- Ti5Ge3 (P63/mcm), Pb substituting for Ge, 1 in 12: DFT-PBEsol substitution energy E_sub 2.19 eV
- rutile GeO₂, W_Ge defect, 1 in 16: DFT (LDA) (remark: doubtful: it includes the strain energy of another functional's geometry) substitution energy E_sub 0.61 eV
- AlHf₄C₂Se (#187), Br_Se defect, 1 in 4: DFT-r2SCAN substitution energy E_sub 1.43 eV
- RuB2 (Pmmn), Cu substituting for Ru, 1 in 8: MACE-MPA-0 (machine-learned potential) substitution energy E_sub 2.55 eV
- Ta₅HfN₆ (#164), C_N defect (site 3 of 3), 1 in 24: DFT-HSE06 substitution energy E_sub 1.20 eV
- CdI2-type ZrTe₂, Pd_Zr defect, 1 in 9: PET-OMat-S (machine-learned potential) (remark: doubtful: it includes the strain energy of another functional's geometry) substitution energy E_sub 2.69 eV
- Mg2LaPd (Cmcm), Al substituting for Mg, 1 in 12: DFT-r2SCAN substitution energy E_sub -0.49 eV
- TlNaRb₂F₆ (#225), In_Tl defect, 1 in 4: TM (remark: doubtful: it includes the strain energy of another functional's geometry) substitution energy E_sub -2.99 eV
- Rh₃La₂Ge (#194), Sb_Ge defect, 1 in 6: DFT-HSE06 substitution energy E_sub -0.24 eV
- V₂Mg₃O₈ (#64), Co_V defect, 1 in 4: DFT-HSE06 substitution energy E_sub 8.58 eV
- Ag₂CaBaAs₂ (#164), Zn_Ag defect, 1 in 8: MACE-MPA-0 (machine-learned potential) substitution energy E_sub 0.02 eV
- In₃AgAs₂Te₂ (#115), Tl_In defect (next to 2 As and 2 Te), 1 in 12: DFT-PBEsol substitution energy E_sub 0.67 eV
- A15 Nb₃Ge, Ti_Ge defect, 1 in 8: rev-vdW-DF2 (remark: doubtful: it includes the strain energy of another functional's geometry) substitution energy E_sub 0.37 eV
- Ge₇S₂Se₃Te₂ (#8), As_Te defect (site 2 of 2), 1 in 6: PET-OMat-S (machine-learned potential) substitution energy E_sub 0.35 eV
- Zn₄Mg₃O₇ (#44), In_Mg defect (site 2 of 2), 1 in 6: DFT-r2SCAN substitution energy E_sub 3.56 eV
- ReWTaS₆, As_S defect (next to 1 Re and 2 W) in a sheet, 1 in 30: DFT-r2SCAN substitution energy E_sub 1.94 eV